| Formula | Space group | Case | Functional | Result |
|---|---|---|---|---|
| NaNiF3 | Pnma | at 300 K | r²SCAN+U | frequency ω at which the normalized cumulative κL reaches 50% 67 cm-1; frequency ω at which the normalized cumulative κL reaches 90% 263 cm-1 |
| Cd2SiO4 | Fddd | - | r2SCAN | ΔHf -2.07 eV atom⁻¹ |
| CsErS2 | P63/mmc | - | r²SCAN+rVV10 and r²SCAN | average LO phonon energy 34 meV |
| ScIn(BO3)2 | R-3 | at 600 K | r2SCAN | third- to second-order force ratio F3/F2 in percent at classical thermal displacements 19; percentage of the inverse lifetime of heat-carrying phonons due to four-phonon collisions 8; Wigner coherence term as a percentage of total κL 7 |